formula, symmetry, functional, result
Cs2Li2GeS4, "P-1, triclinic", r2SCAN+rVV10, convex hull distance ΔE_hull 0.0 meV atom⁻¹; cohesive energy per atom 3.64 eV/atom; density ρ 3.34 g/cm3
Ti2SbS6, "C2/m, monoclinic", r2SCAN+rVV10, average Bader charge of Ti 1.85 e; average Bader charge of Sb 1.59 e; average Bader charge of S -0.88 e
Mg2Pt3In2, "R-3m, rhombohedral", r2SCAN, average Bader charge of Mg 1.59 e; average Bader charge of Pt -1.56 e; average Bader charge of In 0.74 e
CmPt2, "Fd-3m, cubic", r2SCAN, "plasma frequency 3.04 eV; vF,rms 4.30 ×10⁵ m/s; ρ0 × λ 24.2 ×10⁻¹⁶ Ω m²"
NiZr2Se4, C2/m, r2SCAN, "plasma frequency 1.33 eV; vF,rms 2.42 ×10⁵ m/s; ρ0 × λ 74.4 ×10⁻¹⁶ Ω m²; minimum plasma energy ħω_p 0.98 eV; largest principal value of ωp 1.62 eV; ρλ along the most favorable axis 52.2 ×10⁻¹⁶ Ω m²"
Cu7Mn11O24, P1, r2SCAN+U, average Bader charge of Cu 0.96 e; average Bader charge of Mn 1.89 e; average Bader charge of O -1.14 e
RuGa3, P42/mnm, r2SCAN, E_f -0.40 eV/atom
NaLiMn(CO3)(PO4), "P21, monoclinic", r2SCAN+U, electron band mass 1.50 m₀
MnAmOTe2, "C2/m, monoclinic", r2SCAN, shear modulus G 23.6 GPa; modulus of elasticity 62.3 GPa; Poisson coefficient 0.32; density ρ 8.44 g/cm3; modulus of hydrostatic compression 53.3 GPa; universal elastic anisotropy (AU) 1.4
C9H7FO4, "P-1, triclinic", HSE06, theoretical Eg^dir 4.14 eV; theoretical energy gap including spin-orbit interaction 4.14 eV
MgV4O8, "Cm, monoclinic", r2SCAN+U, Curie transition temperature 204 K; molecular-field ordering temperature 332 K; ΘCW 286 K; bandwidth of the spin-wave dispersion 268 meV; stiffness constant D in the magnon dispersion E = Dq² 157 meV Å²; exchange stiffness parameter 2.5 pJ/m
C10H18O4, P-1, r2SCAN+rVV10 shifted to the HSE06 gap, refractive index for 589 nm light polarised at an angle of 50° to the b-axis 1.51; refractive index for 589 nm light polarised at an angle of 42° to the a-axis 1.58; refractive index at 589 nm at 28° to the c axis 1.64